Simulation summary

At the r2SCAN meta-GGA level, AlAuCa (#62) shows a plasma energy of 4.0 eV, a root mean square Fermi speed of 0.64 ×10⁶ m/s, a coupling weighted logarithmic mean phonon energy of 14 meV, a coupling weighted root mean square phonon energy of 20 meV, a lambda times mean square phonon energy of 110 meV² and a phonon energy below which half of lambda lies of 17 meV. At the r2SCAN meta-GGA level, Cu2NiCa (#166) shows a plasma energy of 4.0 eV, a root mean square Fermi speed of 0.48 ×10⁶ m/s, a coupling weighted logarithmic mean phonon energy of 14 meV, a coupling weighted root mean square phonon energy of 17 meV, a lambda times mean square phonon energy of 58 meV² and a phonon energy below which half of lambda lies of 14 meV. At the r2SCAN meta-GGA level, Nb5S4 (I4/m) shows a plasma energy of 3.1 eV, a root mean square Fermi speed of 0.36 ×10⁶ m/s, a states of both spins at Fermi level of 0.49 per eV per atom, an electron phonon coupling lambda of 0.77, a transport electron phonon coupling of 0.94 and a phonon energy below which half of the transport coupling lies of 18 meV. At the r2SCAN meta-GGA level, PdMgLa (#189) shows a plasma energy of 3.1 eV, a root mean square Fermi speed of 0.34 ×10⁶ m/s, a states of both spins at Fermi level of 0.75 per eV per atom, an electron phonon coupling lambda of 0.57, a transport electron phonon coupling of 0.56 and a phonon energy below which half of the transport coupling lies of 9.5 meV. At the DFT (PBEsol) level, A-site-ordered perovskite V4Mn3CaO12 shows a plasma energy (carriers by spin, majority) of 2.0 eV, a states at Fermi level (carriers by spin, majority) of 0.42 per eV per atom, an electron phonon coupling lambda (carriers by spin, majority) of 0.58, a transport electron phonon coupling (carriers by spin, majority) of 0.62, a plasma energy (carriers by spin, minority) of 0.80 eV and a states at Fermi level (carriers by spin, minority) of 0.065 per eV per atom. According to r2SCAN meta-GGA, In6PtSr (#123) has a plasma energy of 5.1 eV, a root mean square Fermi speed of 0.93 ×10⁶ m/s, a states of both spins at Fermi level of 0.30 per eV per atom, an electron phonon coupling lambda of 0.39, a transport electron phonon coupling of 0.37 and a phonon energy below which half of the transport coupling lies of 9.3 meV. According to r2SCAN meta-GGA, InCuPt2 (#123) has a plasma energy (a) of 4.6 eV and a plasma energy (c) of 6.2 eV. According to r2SCAN meta-GGA, NiZr2AsP (#194) has a plasma energy of 2.3 eV, a root mean square Fermi speed of 0.46 ×10⁶ m/s, a coupling weighted logarithmic mean phonon energy of 18 meV, a coupling weighted root mean square phonon energy of 21 meV, a lambda times mean square phonon energy of 85 meV² and a phonon energy below which half of lambda lies of 19 meV.